First-principles data

formula, case, method, remark, result
alpha-aluminium oxide, "Hf_{Al}–H_{i}, total magnetization (μB): 0 for q = +2, 1 for q = +1, metastable minimum for q = +2", r2SCAN + one-dimensional multiphonon theory with HSE06 coupling, "one charge is never the lowest (negative U); the pair isn't bound at some charges; one vibration describes it poorly; other routes probably dominate; such values missed their lab check badly, and real capture can be far faster", "direct non-radiative multiphonon capture cross-section for electrons at 300 K, defect initially in charge state +2 7e-14 cm²"
anatase (titania), "Al_{Ti}, total spin moment of 1 μB in the 0 charge state and 0 μB in the -1 charge state", r2SCAN + one-dimensional multiphonon theory with HSE06 coupling, "the same atoms are lower as another defect; other routes probably dominate; such values missed their lab check badly, and real capture can be far faster", "direct non-radiative multiphonon capture cross-section for electrons at 300 K, defect initially in charge state 0 9e-21 cm²"
silicon (Si), "N_{Si}–Sn_{Si}, total spin moment of 0 μB in the +1 charge state and 1 μB in the 0 charge state", DD-r2SCAN + one-dimensional multiphonon theory with HSE06 coupling, "such values missed their lab check badly, and real capture can be far faster", direct MPE hole capture cross section at 300 K (initial charge 0) 3.6e-16 cm²